Computed values

When orthorhombic Ca$_{2}$BiTaO$_{6}$ (No. 25) is calculated with LAK, the computed energy gap is 1.7 eV.

We ran DFT (PBE) on orthorhombic BaSrZr$_{2}$O$_{6}$ (No. 38) and found that its computed energy gap is 3.3 eV.

When tetragonal Sc$_{2}$YN$_{3}$ (No. 139) is calculated with WC, the computed energy gap is 0.0 eV.

We ran DFT (PBE) on a sheet of HfZrSe4 (-1.2% uniaxial strain in its plane, at right angles to a shortest lattice vector) and found that its computed energy gap is 0.3 eV.